{"compound": "aqueous cleavage of the Si-As bond of SiF3-AsH2 (a cluster model of arsenic-doped silicon) by F⁻", "system": "extra explicit waters: 3, etchant: 1 M, mechanism: associative", "method": "DLPNO-CCSD(T)/CBS//B3LYP-D4 plus ωB97M-V/SMD solvation", "remark": "this method missed its lab check", "effective activation Gibbs energy at 25 °C (maximum rise above the lowest preceding minimum, reactants included) [kJ/mol]": 48.3, "log10 of the reaction rate per bond in 1/s from the Eyring equation at 25 °C with 1 M etchant": 4.3}
{"compound": "cleavage of the Ge-H bond of Ge(SiH3)3-H (a cluster model of SiGe) by F⁻ with NH4⁺ in aqueous solution", "system": "microsolvated by 3 additional H2O, c(preassociated etchant) = 1 mol/L, direct path without an adduct", "method": "PBE0-D3(BJ)/SMD//B3LYP-D4", "remark": "this method missed its lab check; ωB97M-V's barriers for Ge and SiGe are far above those from measured etch rates", "effective activation Gibbs energy at 25 °C (maximum rise above the lowest preceding minimum, reactants included) [kJ/mol]": 148.7, "log10 k (Eyring, per bond, k in s⁻¹, 25 °C, 1 M preassociated etchant)": -13.3}